DFT-r2SCAN gives CsPbCO3F [P-6m2] (+0.5% biaxial strain in the (0001) plane) an E(ε) − E(0) of 0.272 meV/atom and a half-trace of the in-plane stress tensor (compression negative) of 0.475 GPa. DFT-r2SCAN gives In4SiGe3O14 [P1] (remark: doubtful: the cell isn't fully relaxed) a formation energy of -2.0 eV per atom. DFT-r2SCAN predicts that Pb2Cd2SeSTe2 [Pm] has a lowest zone-centre optic mode frequency (negative when imaginary) of 33.18 cm-1. LMBJ predicts that LiHfRhGe [F-43m] has an electron band mass of 0.59 m0. rVV10 predicts that HfZrTiTeS5 [P1] has a calculated E_g of 0.3 eV. DFT-PBEsol gives GaAlBi2 [I-42d] a bulk modulus of 42 GPa. DFT-HSE06 predicts that CsKCd2Cl4Br2 [I4/mmm] has an atomic volume of 31 Å3/atom. DFT-PBEsol gives Ba2MgCrO6 [I4/mmm] (at the lattice parameters of Sr2MgCrO6) (remark: without LO-TO splitting) an ω_max(Γ) of 785 cm-1.